crystal  space group  case  functional  remark  result
cubic yttria  -  Ca substitutional on Y (CaY), Wyckoff site 8a, coordination number 6 with O ligands, mean distance 2.28 Å, each chemical potential equal to the energy per atom of the pure element  hybrid DFT (HSE06)  a hybrid suits this metal reservoir poorly; not checked against measurements  energy of formation for net charge +1 with the electron chemical potential at the VBM 3.80 eV
AlInP2  No. 115  Pt substitutional on In (PtIn)  G0W0@r2SCAN + r2SCAN relaxation energies  spin-orbit coupling matters here, and is left out; less sure for a partly filled d or f shell; not converged with the cell's size; not checked against measurements  (0/+1) thermodynamic transition level above the valence band edge 0.57 eV
gallium(III) arsenide  -  Te substitutional on As adjacent to the Ga vacancy (TeAs–VGa), charge -1, spin 1/2, about Cs symmetry, nucleus: Te with 3 Ga at 2.63 to 2.65 Å, part of the defect, 3.71 Å from the atom with the most spin  r2SCAN on HSE06 geometries  sensitive to the k-mesh  Voronoi atomic spin population ρ 0.008 electrons
hydroxylated monoclinic HfO2(-111), with 2.3 terminal OH and 2.3 bridging OH per nm²  -  reaction CoCp(CO)2 → Co(C5H5)(CO)* + CO (neutral ligand's displacement), 1.31 nm² cell  r2SCAN+rVV10  its electronic state is in doubt  Bader partial charge of the reacting oxygen atom at the transition state -1.25 e; Bader partial charge of the reacting cobalt atom at the transition state 0.93 e; Bader partial charge of the reacting carbon atom at the transition state 0.80 e
Cd-doped SrHfO3 perovskite (1 Cd replacing Sr per 8 f.u.)  -  P-4m2 symmetry, cell clamped at its zero-stress size and shape, pseudocubic a ≤ b ≤ c, single domain, T = 0 K  DFT-PBEsol  not checked against measurements  relative permittivity ε_r in the c direction from the D–E chord between ±1 MV/cm 48.2; field-induced polarization at 1 MV/cm along the c axis 4.18 μC/cm²; stored energy density U under an electric field of 1 MV/cm along c 2.03 J/cm³
Ge-Ge bond cleavage in GeH(GeH3)(OH)-GeH3 (a cluster model of germanium) by NH2O⁻ in aqueous solution  -  plus 3 explicit H2O, etchant conc. 1 M, proceeding associatively  r2SCAN-D4/SMD//B3LYP-D4  this method missed its lab check; no saddle was found, so a constrained structure stands in for it  G(TS1) − G(separated reactants) for Ge–O formation at 25 °C 23.0 kJ/mol
zircon-type hafnium orthosilicate  -  Br substitutional on O (BrO), under the most favourable growth conditions for the dopant, Δμ_Br = -1.35 eV and Δμ_O = -4.53 eV relative to the elemental phases  r2SCAN with HSE06 band edges  not converged with the cell's size; not checked against measurements  energy of formation for net charge +1 with the electron chemical potential at the VBM 0.33 eV; energy of formation for net charge -1 with the electron chemical potential at the VBM 10.14 eV; formation energy with the Fermi level at midgap 3.96 eV
H-occupied O vacancy in amorphous In-Zn oxide with In:Zn = 1:5  -  average, 3 sites, each with 1 In + 3 Zn around it  hybrid DFT (HSE06)  a learned potential made the glass; not checked against measurements; in r2SCAN it would probably ionise first at some sites  min. single-hop energy barrier for hydroxyl formation from H bound to metal, charge state +1 1.32 eV
C on Si's site near the interface of nitrided SiO2 on the polar faces of 4H-SiC  -  0.7 Å into the 4H-SiC from interface 1, the Si face, (0001), of 4H-SiC against nitrided SiO2, at a site bonded to 3 C + 1 N  hybrid DFT (HSE06)  one site in one model; a metastable level; this method missed its lab check  vertical -2-to--1 level measured from the valence band maximum of 4H-SiC 2.25 eV; lattice relaxation energy following the vertical -2 → -1 transition 0.86 eV; mass-weighted distortion ΔQ (-1/-2) 1.3 amu^½ Å
reaction NH2* → NH* + H* on Ru(10-15) precovered with 8.9 NH per nm²  -  cell cross-section 1.35 nm^2  RPBE//rev-vdW-DF2  -  energy barrier for the surface reaction from the adsorbed initial state 1.87 eV; transition-state energy relative to that on the clean surface, both referenced to the gas phase 1.31 eV
Σ9 (7 7 10)/(-1 -1 14)[1-10] asymmetric tilt grain boundary in bcc Ta  -  -  r2SCAN + Landauer transport  this method missed its lab check; may include another fault beside the boundary; may depend on the cell's size; may not be converged  Sharvin-corrected specific resistance 1.26 fΩ m²; mean electron reflection probability for incidence from the (7 7 10) grain 68.3 %; mean electron reflection probability for incidence from the (-1 -1 14) grain 69.2 %; Landauer conductance per unit area 0.5446 ×10¹⁵ S/m²
clean InAs(111)B-(2×2) surface  -  reaction GaCH3(g) → GaCH3* (adsorption of a growth species), periodic surface cell, 1.92 nm²  ωB97M-V//r2SCAN+rVV10  not checked against measurements; includes a rearrangement of the surface  adsorption energy E(surface + adsorbate) − E(surface) − E(free adsorbate) -1.76 eV
one Ni adatom on strained Cu(100) (ε_xx = ε_yy = +3%)  -  -  DFT-PBEsol  the same calculation in r2SCAN+rVV10 missed its lab check on metal adatoms  energy change on adsorbing an isolated atom on the surface (negative if bound) -4.147 eV
AlH(CH3)2* on Al-terminated θ-CuAl2(001) with 6.8 I* per nm² already present  -  cell cross-section 1.46 nm^2  RPBE//rev-vdW-DF2  the same calculation in rev-vdW-DF2 missed its lab check on clean surfaces; the surface itself rearranges; an adsorbed state may be short-lived  adsorption energy ΔE_ads (exothermic negative) -0.02 eV
diamond(111), with one H on each top C atom, after replacing 4.6 H per nm² by F  -  reaction H(surface) + 1/2 F2(g) → F(surface) + 1/2 H2(g), 0.88 nm^2 surface supercell  rev-vdW-DF2//r2SCAN+rVV10  r2SCAN+rVV10 missed its lab check on metals  avg. reaction energy, zero to current coverage -2.06 eV
adsorbed cyclo[C(CH3)N(CH3)SiN(CH3)] on Ni–Si-terminated NiSi(010) (lattice setting b < a < c)  -  -  rev-vdW-DF2  -  q_Bader(ads) -0.79 e; adsorption-induced work function change at a coverage of one adsorbate per 1.16 nm² -1.10 eV; largest harmonic frequency of the adsorbed species 3013 cm⁻¹
Si2H6* dissociation to 2 SiH3* on CoSi2(111) (Si-terminated) with a preadsorbed CH2CHCH2 coverage of 6.3 nm⁻²  -  cell cross-section 1.12 nm^2  optB88-vdW//rev-vdW-DF2  not checked against measurements; the surface itself rearranges; the layer rearranges into a higher form than its reference, and a lower one may exist; the search may have missed a lower arrangement of the layer  reaction energy for separately adsorbed reactants and products 0.76 eV
PtAl2  Fm-3m  interstitial O, having pushed one Pt off its site  RPBE  not checked against measurements; a lower pair with a displaced host atom isn't counted  defect formation energy relative to the lowest-energy O site at the Pt-rich limit where a native defect becomes spontaneous 0.00 eV; defect formation energy relative to the lowest-energy O site at the Al-rich limit where a native defect becomes spontaneous 0.97 eV; E_f − E_f,min for O sites at mid-range chemical potentials 0.27 eV
Ga2O3 with an amorphous structure  -  O atom (bonded to 3 Ga; 1.94 Å from the defect) at an O vacancy (charge 0; the missing O was bonded to 3 Ga; nearest metals Ga at 2.1 Å, Ga at 2.1 Å, Ga at 2.3 Å, Ga at 3.0 Å and Ga at 3.2 Å)  DFT (r2SCAN)  such values missed their lab check; a learned potential made the glass  ¹⁷O C_Q 5.68 MHz; EFG asymmetry parameter η 0.55
amorphous In-Zn oxide (In:Zn = 5:1)  -  In atom (bonded to 5 O; to 6 O without the defect; 2.29 Å from the defect) at an O vacancy (charge +2; the missing O was bonded to 1 In and 2 Zn; nearest metals Zn at 2.0 Å, Zn at 2.1 Å, In at 2.3 Å, Zn at 3.2 Å and In at 3.6 Å)  LAK on r2SCAN geometries  such values missed their lab check, which had only other elements; a learned potential made the glass  C_Q(¹¹⁵In) 331 MHz
aluminum nitride  -  Hf substitutional on Al adjacent to a Li substitutional on Al (HfAl–LiAl), charge +1, spin 1, about Cs symmetry, nucleus: Al with 4 N at 1.87 to 1.89 Å, 1.89 Å from the atom with the most spin, mean of 2 alike, the higher in isotropic coupling's size of 2 such  r2SCAN on HSE06 geometries  the isotropic part lacks core polarization  ²⁷Al isotropic hyperfine coupling constant -14.1 MHz; ²⁷Al dipolar hyperfine coupling b (A_∥ = a_iso + 2b) 0.43 MHz
ruthenium(IV) oxide  No. 136  B interstitial (B_i), minimum-energy position, CN = 4 (B–O), via dissociation of B2H6 into dissolved B and free H2  r2SCAN+rVV10 on rescaled r2SCAN geometries  not checked against measurements; run without spin, though r2SCAN would give the crystal moments  E_sol (no ZPE) -1.98 eV; energy of solution corrected for zero-point vibrations using r2SCAN frequencies -2.27 eV
gallium-doped, cation-deficient Zn0.67Mg0.33O, hexagonal BN-like polymorph with planarity enforced, 8.33% dopant and 4.17% compensating vacancies on cation sites  -  stress-free, Zn26Mg16Ga4O48 SQS supercell, one configuration  DFT (LDA)  the same calculation in HSE06 missed its lab check  computed energy band gap (counting any defect levels) 1.57 eV
dissociation of TiF4* into TiF3* and F* on the Si-terminated C54 TiSi2(111) surface precovered with 5.9 I atoms/nm²  -  cell cross-section 1.36 nm^2  harmonic transition-state theory on RPBE//rev-vdW-DF2  the layer has a lower arrangement that the search missed; the surface itself rearranges; a lower path, on which other bonds change too, may exist; DFT didn't follow the whole path; may be too fast, as any rise to the separated fragments isn't counted; the reactant is unbound in this method, so this means little  log10 k_f(200 °C) in s⁻¹ -22.2; log10 k_f(300 °C) in s⁻¹ -16.6; log10 k_f(400 °C) in s⁻¹ -12.6
amorphous SiO2 with 4.1 OH/nm²  -  band of the Si-O stretch of OH bonded to Hf and Si (one mode per cell) at the reacting site before the step O-H* + O-Hf(OMe)3* → (O)2Hf(OMe)2* + MeOH (earlier: Hf(OMe)4 monomer binds at O-H and loses OMe as MeOH), supercell cross-section 1.5 nm²  rev-vdW-DF2  not checked against measurements; one small patch, and a learned potential made the glass  I_IR per cell (E ⊥ surface) 46 km/mol
gaseous BCl(NH2)2  -  name: diaminochloroborane  G0W0@ωB97X-D3(BJ)//ωB97X-D3(BJ)  not checked against measurements  E_B of occupied level 10 (numbered from the HOMO, degenerate levels grouped) 24.9 eV; E_B of occupied level 11 (numbered from the HOMO, degenerate levels grouped) 27.1 eV; E_B of occupied level 12 (numbered from the HOMO, degenerate levels grouped) 28.0 eV
gas-phase CpH elimination CpRh(CO)2 + CH3SH → Rh(CH3S)(CO)2 + HCp  -  -  transition-state theory with Eckart tunneling on ωB97M-V//ωB97X-D3(BJ)  this method missed its lab check on rates; part of the path wasn't followed, so the barrier may be higher  log10(k_∞/k_coll) at 100 °C -16.8; log10(k_∞/k_coll) at 200 °C -14.5; log10(k_∞/k_coll) at 300 °C -12.9; log10(k_∞/k_coll) at 400 °C -11.8
β-phase Si3N4 (0001) surface functionalized with NH2 at 6.0 groups/nm² and NH at 6.0 groups/nm²  -  etch step (*N)2(*NH)SiCl + HF(g) → (*N)2(*NH)SiF + HCl(g) (HF replacing Cl), supercell cross-section 1.50 nm²  HSE06-D3(BJ)//r2SCAN+rVV10 with a CCSD(T) cluster correction  r2SCAN+rVV10 missed its lab check on barriers  activation barrier relative to the adsorbed reactants 2.08 eV
Hf-site Fe in free-standing 1T-HfSe2 single layer  -  -  r2SCAN+rVV10  depends on the cell's size; not checked against measurements  formation energy when neutral (from bcc Fe and hcp Hf) 4.57 eV
initially unpassivated rhodium (111) surface with fluorine adsorbed to an areal density of 24.1 atoms/nm²  -  0.75 nm^2 surface supercell  r2SCAN+rVV10  a rebuilt layer, which a real surface needn't reach; r2SCAN+rVV10's magnetism here may be an artefact  mean QTAIM (Bader) atomic charge of added F bonded to 2 Rh -0.57 e; d(F-Rh), mean for added F bonded to 2 Rh 2.024 angstrom
tungsten  No. 229  ordered substitutional alloy with Mo occupying 1/16 of the W sites, charge-neutral W15Mo cell with Pm-3m symmetry, uniaxial tensile loading along [100], all other stress components relaxed to zero  DFT (r2SCAN)  -  strain energy at 1% tensile strain 2.1 meV per atom; strain energy at 2.5% tensile strain 12.6 meV per atom; strain energy at 5% tensile strain 47.9 meV per atom; strain energy at 7.5% tensile strain 101.5 meV per atom; strain energy at 10% tensile strain 168.0 meV per atom; strain energy at 12.5% tensile strain 239.8 meV per atom
α-aluminum oxide  -  Ga substitutional on Al adjacent to a Mg substitutional on Al (GaAl–MgAl), charge +1, spin 1, about C1 symmetry, nucleus: O with 4 Al at 1.87 to 2.01 Å, 2.5 Å from the atom with the most spin  r2SCAN on HSE06 geometries  in a test radical the isotropic part was over 25% off the all-electron value  isotropic hyperfine interaction with the oxygen-17 nucleus -10.2 MHz; ¹⁷O anisotropic hfi parameter (A∥ − a)/2 -11.7 MHz